DFT results

We ran GGA-PBEsol on Mg2GeSiO6 (R3) (-0.5% biaxial strain in the (0001) plane) and found that its electron effective mass is 0.40 m_e.
We ran MACE-MPA-0 (machine-learned potential) on L10 PtPd (-1% biaxial strain in the (001) plane) and found that its frequency of the lowest Γ-point optical mode (negative values denote imaginary frequencies) is 124.5 1/cm.
We ran LDA on GeSi5 (Imm2) (at 6 GPa) (remark: without LO-TO splitting) and found that its highest Γ-point phonon frequency is 543 1/cm.
When a sheet of CdI2 (cadmium iodide) (+2.25% biaxial strain in its plane) is calculated with PET-OMat-S (machine-learned potential) (remark: without LO-TO splitting), the highest Γ-point phonon frequency is 130 1/cm.
When IrCoSi4 (iridium cobalt silicide) (R-3m) (at 2 GPa) is calculated with revPBE, the mean density of states in a window of roughly ±0.2 eV centred on EF is 0.328 states/eV per atom.
We ran RPBE on Mn2CoO3 (manganese cobalt oxide) (P-3m1) and found that its magnetic moment is 0.00 μ_B/atom.
We ran LAK on Nb4CN3 (Pmmm) and found that its calculated band gap Eg is 0.00 eV.
When VSn3S7Te (R3m) is calculated with SevenNet-0 (machine-learned potential) (remark: without LO-TO splitting), the highest Γ-point phonon frequency is 277 1/cm.
When SnCoO2 (Pmmm) is calculated with GGA-PBE, the calculated band gap Eg is 0.00 eV.
When CdSnSi2O7 (C2) is calculated with PBE0, the calculated band gap Eg is 5.09 eV.
We ran HSE06@PBE on CdZnTe2 (cadmium zinc telluride) (R3m) and found that its calculated band gap Eg is 1.70 eV.
When SrMgFeH6 (strontium magnesium iron hydride) (F-43m) (on the lattice of BaMgFeH6) is calculated with PBE0, the calculated band gap Eg is 4.24 eV.
When HfMn6Sn6 intermetallic (P6/mmm) (+0.75% biaxial strain in the (0001) plane) is calculated with GGA-PBE, the magnetic moment is 1.01 μ_B/atom.
When CdGa2S4 (cadmium gallium sulfide) (Fd-3m) (+1.2% uniaxial strain along [001]) is calculated with r²SCAN, the calculated minimum direct band gap is 2.105 eV. In experiments on unstrained CdGa2S4 (thiogallate, I-4), the smallest direct gap is 3.25 eV (300 K, forbidden transition, optical).
When Mg4SeTe3 (Cm) (+3% biaxial strain in the (001) plane) is calculated with PET-OMAD-S (machine-learned potential), the strain-induced change in total energy is 7.905 meV per atom and the avg. in-plane stress (+ = tension) is 1.330 GPa.
We ran SevenNet-l3i5 (machine-learned potential) on Mg4SnS3Te2 (I4mm) and found that its frequency of the lowest Γ-point optical mode (negative values denote imaginary frequencies) is -74.30 1/cm.